Calculated properties

MoN(0001)/w-Al$_{0.86}$Sc$_{0.14}$N(0001)/MoN(0001) junction in short circuit with Mo termination of both electrodes, MoN of NiAs structure type constrained to the film's in-plane cell, ordered alloy 8 cationic layers thick with minority cations along zigzag chains, one domain, sharp interfaces by TASK on r2SCAN+rVV10 geometries (remark: the same calculation in r2SCAN+rVV10 missed its lab check; includes any change in the interface's bonding) => change in the electron barrier on polarization switching (pointing away from the electrode minus toward it) -0.63 eV
polar o-phase (Pca21) Hf$_{0.5}$Zr$_{0.5}$O$_{2}$(001) with RuAl(110) top and bottom contacts shorted together, t$_{FE}$ = 10 cation layers, ordered alloy, RuAl (CsCl type) strained to match the FE, single domain, abrupt electrode/FE interfaces, P = 0 for cubic fluorite by RPBE on r2SCAN+rVV10 geometries (remark: the same calculation in r2SCAN+rVV10 missed its lab check; includes any change in the interface's bonding) => change in the electron barrier on polarization switching (pointing away from the electrode minus toward it) -0.06 eV